crystal; symmetry; system; method; remark; result
Cs3CdH5; I4/mcm; K(Cs) (8-fold site), site fraction 1/24; HSE06; -; "theoretical width of the largest electronic gap close to E_F 3.639 eV; theoretical energy gap between occupied and unoccupied states 3.639 eV"
Nb2Pd; Fmmm; (100) face, 5.4 Å thick layer; HISS+SOC; -; theoretical band gap 0.00 eV
Sc4GaC2Sb; P-6m2; (11-20) surface, 5.0 Å film; HSE06; -; electron work function 3.44 eV
TaCu5; -; (101) film, about 10 Å thick ({301} on the underlying tetragonal axes), with Ag for the outermost Cu; r2SCAN; -; electron work function 4.43 eV
KHgS; C2/m; (001) surface, 7.1 Å film; PET-OMAD-S (machine-learned potential); -; specific surface energy 0.16 J m-2
LiZrPtGa; F-43m; neutral Ga(Zr), supercell size: 32 atoms; r2SCAN; -; "mean outward displacement of first-shell atoms from the defect site -0.148 angstrom; maximum host-atom displacement 0.256 angstrom"
Ca2Pd2Au3; C2/m; (001) face, 12.8 Å thick layer; r2SCAN; -; theoretical band gap 0.00 eV
squaric acid (C2HO2); -; Br(O) (site 4 of 4), site fraction 1/16; MACE-MPA-0+D3(BJ) (machine-learned potential); doubtful: it relaxed to a cell whose proportions differ from the given one's by over 8%; substitutional energy 3.11 eV
BaPdO3; P6_3mc; -; MGGAC; -; hole effective mass (harmonic mean over directions) 3.351 mₑ
In2PAs; Pmn21; (100) surface, 10.6 Å film; MS1; -; electron affinity χ 3.97 eV
HfZr2Co3; P-3m1; (10-10) face, 11.5 Å thick layer; HSE06; doubtful: it includes the strain energy of another functional's geometry; specific surface energy 2.50 J m-2
K2NaLiTe2; P-4m2; -; HSE06; doubtful; hole effective mass (harmonic mean over directions) 0.719 mₑ
Au4Ga3Sb3; P3m1; In(Au) (site 3 of 4), site fraction 1/12; r2SCAN; -; density of states within about 0.4 eV of the Fermi energy 0.356 states/eV per atom
Na2LiTeF; P4/mmm; -; PBEsol; -; atomic volume 18.7 Å³ per atom
GdRuO4; P2_1/c; (001) face, 10.8 Å thick layer; PBEsol; "not the ground state; doubtful"; "density of states within about 0.2 eV of the Fermi energy 0.330 states/eV per atom; near-E_F spin polarization 5.11 %; highest spin moment of any atom 6.843 μB"
Ti2Pt2GeSi; R3m; -; PET-OMAD-S (machine-learned potential); -; formation energy from the elements -0.94 eV/atom
2H-BaNiO3; -; Br(O), doped with 2.78% bromine; PBEsol+DMFT; -; "long-time d-shell moment in the paramagnet (maximum over sites) 0.455 μB; largest instantaneous d-electron local moment 1.238 μB"
diamond cubic Sn; -; Mo(Sn), site fraction 1/32; MS0; doubtful: it includes the strain energy of another functional's geometry; substitutional energy 3.33 eV
CrRhPt14; P4/mmm; Zn substituting for Pt (site 5 of 5), 1 in 28; PBEsol; -; "density of states within about 0.4 eV of the Fermi energy 1.257 states/eV per atom; near-E_F spin polarization 15.05 %; net μ_spin per cell 3.951 μB; highest spin moment of any atom 2.476 μB"
K2TiS3; C2/c; neutral Va(Ti), supercell size: 24 atoms; HSE06; -; "theoretical width of the largest electronic gap close to E_F 2.554 eV; theoretical energy gap between occupied and unoccupied states 2.554 eV"
Sc4GeAsTe2; P2/m; neutral Va(Ge), supercell size: 32 atoms; r2SCAN; -; density of states within about 0.4 eV of the Fermi energy 0.425 states/eV per atom
Zr5FeSb3; P6_3/mcm; Ni(Fe), site fraction 1/4; PBEsol; -; "lattice constant a 8.539 angstrom; unit-cell edge length c 5.728 angstrom; average distance from the dopant site to its 8 nearest neighbors 2.673 angstrom; volume change per atom -0.038 %"
CsBiSTe; R3m; (11-20) face, 10.9 Å thick layer; PBEsol; -; ionisation energy 4.02 eV
Mo3VSe8; P-6m2; Ga(Mo) (site 2 of 2), site fraction 1/9; r2SCAN+rVV10; -; substitutional energy 3.93 eV
Sc4PSe2S; P2/m; neutral S(i), supercell size: 32 atoms; r2SCAN; -; density of states within about 0.4 eV of the Fermi energy 0.413 states/eV per atom
Cs2NaTiCl6; -; film, in (110) orientation,, thickness t ≈ 11 Å; r2SCAN; -; net magnetic moment μ 0.10 μ_B/atom
La2Pd4Zn3In; P-4m2; neutral Va(La), supercell size: 30 atoms; r2SCAN+SOC; -; density of states within about 0.4 eV of the Fermi energy 0.529 states/eV per atom
TiNb2V; F-43m; (110) face, 4.5 Å thick layer; r2SCAN; -; theoretical band gap 0.00 eV
Pd12Zn3Bi; P4/mmm; Cu(Zn) (site 2 of 2), site fraction 1/6; r2SCAN; -; density of states within about 0.4 eV of the Fermi energy 0.739 states/eV per atom
LaPtAlSi2; I4mm; (100) face, 6.5 Å thick layer; r2SCAN; -; "average nearest-neighbor distance ⟨d_NN⟩ 2.584 angstrom; slab thickness between the outermost nuclei 4.583 angstrom; shortest nearest-neighbor distance 2.339 angstrom"
CaTiF6; C2/m; (100) surface, 12.3 Å film; PBEsol; -; electron affinity χ 4.62 eV
Nb4W2Mo3; P-3m1; (11-20) surface, 9.0 Å film; HISS; doubtful: it includes the strain energy of another functional's geometry; specific surface energy 3.15 J m-2